Simulation summary

r2SCAN+rVV10 with HSE06 band edges gives the HfSiO4 (110) (I4_1/amd)/PbClF (001) (P4/nmm) heterojunction a band offset VBM(HfSiO4) − VBM(PbClF) of -1.42 eV.
r2SCAN+rVV10 with HSE06 band edges gives the Cs2PtCl6 (111) (Fm-3m)/InSe (0001) (P6_3/mmc) heterojunction a band offset VBM(Cs2PtCl6) − VBM(InSe) of -1.84 eV and a band offset CBM(Cs2PtCl6) − CBM(InSe) of 0.20 eV.
r2SCAN+rVV10 with HSE06 band edges gives F-43m AlSb(110) on Pbcm PbO(100) a band offset VBM(AlSb) − VBM(PbO) of 0.62 eV and a band offset CBM(AlSb) − CBM(PbO) of -0.73 eV.
r2SCAN+rVV10 with HSE06 band edges gives P-3m1 ZrS2(0001) on C2/c ZnSiO3(110) a band offset VBM(ZrS2) − VBM(ZnSiO3) of 2.32 eV and a band offset CBM(ZrS2) − CBM(ZnSiO3) of -1.56 eV.